We ran HSE06 on a Sn atom occupying an In lattice site in ZB AsIn (charge +1) and found that its d(Sn–As) for the 4 closest As atoms is 2.64 Å and its stretching force constant between tin and each of its 4 nearest arsenic atoms is 5.7 eV/Å².
We ran HSE06 on interstitial H near the interface of SiO2 on the polar faces of GaN (2.4 Å into the amorphous SiO2 from interface 2, the N face, (000-1), of GaN against SiO2, bonded to 1 O at charge +1, bonded to 1 Ga at charge -1) (remark: one site in one model; its depth differs with its charge) and found that its total spin magnetization in charge state -1 is 0.00 Bohr magnetons, its minimum bond length at the H atom (H–Ga bond), charge state -1 is 1.542 Å and its net atomic charge on the H atom from IAO population analysis, charge state -1 is -0.17 e.
We ran ωB97M-V//ωB97X-D3(BJ) on gaseous GeN (name: germanium mononitride) and found that its N 2p contribution to the orbital from which the electron is removed in vertical ionisation is 64 %, its Ge 4p contribution to the orbital from which the electron is removed in vertical ionisation is 32 % and its rms radius of the orbital vacated by ionization without geometry relaxation is 1.4 Å.
We ran RPBE on tungsten at the (11-23)[1-100] symmetric tilt grain boundary in hcp ruthenium (one solute atom per 0.83 nm²) (remark: only its sign in r2SCAN was checked against measurements) and found that its Rice-Wang strengthening energy per solute atom (positive = strengthening, negative = embrittling), solute left at its as-cleaved site is 0.61 eV.